Q: What does HSE give for Pd₅SiSn (space group P4/mmm, no. 123) (r2SCAN structure)?
A: The average Fermi velocity is 8.67 ×10⁵ m/s.

Q: What does HSE give for cementite-type PPd₃ (r2SCAN structure, axes c < a < b)?
A: The average Fermi velocity is 6.39 ×10⁵ m/s.

Task: estimate the HSE result for BaPdSi (space group P213) (r2SCAN structure).
Answer: average Fermi velocity 5.56 ×10⁵ m/s

Q: What does LAK give for AlLaPt (space group Pnma, no. 62) (r2SCAN structure, axes b < a < c)?
A: The average Fermi velocity is 4.38 ×10⁵ m/s.

Q: What does LAK give for In₄Rh₂Sc₅ (space group Pbam, no. 55) (r2SCAN structure, axes c < a < b)?
A: The average Fermi velocity is 4.54 ×10⁵ m/s.

Q: What does r²SCAN + SOC give for LaIr2Ge2 (space group P4/nmm) (r2SCAN structure)?
A: The average Fermi velocity is 4.65 ×10⁵ m/s.

Task: estimate the LAK result for Li2PdSb (space group F-43m) (r2SCAN structure).
Answer: average Fermi velocity 8.85 ×10⁵ m/s

Task: estimate the r²SCAN result for Au₂Si₂Sr (space group I4/mmm, no. 139) (r2SCAN structure).
Answer: average Fermi velocity 9.35 ×10⁵ m/s

Q: What does HSE give for As₂Ti (space group Pnnm, no. 58) (r2SCAN structure, axes c < a < b)?
A: The average Fermi velocity is 4.38 ×10⁵ m/s.

Q: What does HSE give for YNiSi (space group Pnma) (r2SCAN structure, axes b < a < c)?
A: The average Fermi velocity is 5.18 ×10⁵ m/s.

Task: estimate the r²SCAN result for NiPd₂Te₂ (space group Ibam, no. 72) (r2SCAN structure, axes c < a < b).
Answer: average Fermi velocity 4.61 ×10⁵ m/s

Q: What does GGA-PBEsol give for LuPd₂Si₂ (space group I4/mmm, no. 139) (r2SCAN structure)?
A: The average Fermi velocity is 6.60 ×10⁵ m/s.

Task: estimate the LAK result for CuSb₃Zr₅ (space group P6₃/mcm, no. 193) (r2SCAN structure).
Answer: average Fermi velocity 4.12 ×10⁵ m/s

Task: estimate the LAK result for AsCu₂ (space group P4/nmm, no. 129) (r2SCAN structure).
Answer: average Fermi velocity 8.41 ×10⁵ m/s

Q: What does r²SCAN + SOC give for Mo (r2SCAN structure)?
A: The average Fermi velocity is 9.48 ×10⁵ m/s.

Task: estimate the HSE result for GeNi₂ (space group P6₃/mmc, no. 194) (r2SCAN structure) (remark: the lattice has imaginary phonons at 295 K in one or more functionals).
Answer: average Fermi velocity 7.13 ×10⁵ m/s